| compound | symmetry | system | method | bulk modulus [GPa] | experimental value |
|---|---|---|---|---|---|
| intermetallic LaScAl4 | F-43m | superlattice with 1/1 periodicity | SevenNet-0 (machine-learned potential) | 78 | - |
| magnesium arsenide (MgAs2) | I4122 | - | GGA-PBEsol | 41 | - |
| intermetallic Y3Ru2Zn | P4/mmm | - | PET-OMAD-S (machine-learned potential) | 89 | - |
| BaSrRuNbO6 | R-3m | superlattice with 2/2 periodicity | SevenNet-l3i5 (machine-learned potential) | 168 | - |
| BGe2As | I-42d | - | PET-MAD-S 1.6 (machine-learned potential) | 89 | - |
| Ca2LuGeN | P4/mmm | - | SevenNet-0 (machine-learned potential) | 80 | - |
| Pb4Cd2Se3S3 | Pmmm | superlattice with 1/1 periodicity | GGA-PBEsol | 61 | - |
| TlRbLi2TeSe | P4mm | superlattice with 1/1 periodicity | MACE-MPA-0 (machine-learned potential) | 14 | - |
| tantalum niobium boride (TaNbB4) | P6/mmm | superlattice with 1/1 periodicity | PET-OMAD-S (machine-learned potential) | 264 | - |
| Cd2SeS | P3m1 | superlattice with 2/2 periodicity | r2SCAN meta-GGA | 56 | - |
| Co2PtCu3 | Amm2 | - | SevenNet-0 (machine-learned potential) | 159 | - |
| chromium molybdenum boride (CrMoB) | P4/nbm | superlattice with 2/2 periodicity | MACE-MPA-0 (machine-learned potential) | 286 | - |
| BaCa2Zn2In2 | R-3m | - | PET-MAD-S 1.6 (machine-learned potential) | 32 | - |
| potassium sodium telluride (KNaTe) | P4/nmm | - | PET-MAD-S 1.6 (machine-learned potential) | 18 | - |
| rock-salt ZrC | Fm-3m | - | r2SCAN meta-GGA | 231 | bulk modulus 223 GPa (rock salt, single crystal, from measured single-crystal elastic constants) |
| La2Rh2Pd2BiSbAs2 | P21/m | 2 + 2 superlattice | MACE-MPA-0 (machine-learned potential) | 97 | - |
| Co4Mn2GaSi | P4/nmm | 2 + 2 superlattice | PET-OMat-S (machine-learned potential) | 200 | - |
| Y3PAs2 | I4/mmm | - | PET-OMAD-S (machine-learned potential) | 83 | - |
| intermetallic PdAg4 | Immm | - | PET-OMAD-S (machine-learned potential) | 127 | - |
| Zr2CoNiGe2 | P21/c | 2 + 2 superlattice | GGA-PBEsol | 171 | - |
| MnFeIr4Co2 | Pmmm | 1 + 1 superlattice | GGA-PBEsol | 299 | - |
| intermetallic MoWCoNi | P4/mmm | superlattice with 2/2 periodicity | GGA-PBEsol | 277 | - |
| ruthenium aluminum germanide (Ru6Al5Ge) | Cmmm | - | MACE-MPA-0 (machine-learned potential) | 202 | - |
| intermetallic Ag3Au3Sn2 | Pmm2 | superlattice with 1/1 periodicity | PET-MAD-S 1.6 (machine-learned potential) | 86 | - |
| Fe2NiAl | F-43m | - | PET-OMat-S (machine-learned potential) | 167 | - |
| intermetallic TiFeIrGa | F-43m | - | PET-OMat-S (machine-learned potential) | 200 | - |
| intermetallic ZrTiNb4Cd2 | P-4m2 | superlattice with 1/1 periodicity | SevenNet-l3i5 (machine-learned potential) | 142 | - |
| La4GePTe2 | Cmmm | - | PET-MAD-S 1.6 (machine-learned potential) | 52 | - |
| BaSiGe | P2/m | superlattice with 1/1 periodicity | GGA-PBEsol | 51 | - |
| FeNiZn4CdAg | Pmmm | superlattice with 1/1 periodicity | PET-OMat-S (machine-learned potential) | 98 | - |
| scandium gallium niobium oxide (ScGaNb2O8) | P2 | superlattice with 1/1 periodicity | MACE-MPA-0 (machine-learned potential) | 167 | - |
| magnesium zinc oxide (MgZnO2) | P4/nmm | superlattice with 2/2 periodicity | PET-OMat-S (machine-learned potential) | 156 | - |